First-principles data

At the ωB97M-V/SMD//B3LYP-D4 with no outer waters level, [Cu(C2H6O7P2)(H2O)]- (solvent: water) (distorted T-shaped, singlet, ligand bound by 2 phosphoryl O, protonated at alcohol O and phosphoryl O ×2; ligand, in any protonation state: 1-hydroxyethane-1,1-diphosphonate) shows a lowest Wiberg bond order from Cu to the ligand's phosphoryl O of 0.07, a highest Wiberg bond order from Cu to the ligand's phosphoryl O of 0.21 and a Wiberg index of the copper–water bond of 0.17.